First-principles data

## indium gallium nitride (InGaN2) in #156
PBEsol results
remark: without LO-TO splitting
highest optical phonon frequency at Γ: 646 cm⁻¹

## calcite-type aluminium orthoborate
r²SCAN results
remark: without LO-TO splitting
highest optical phonon frequency at Γ: 1266 cm⁻¹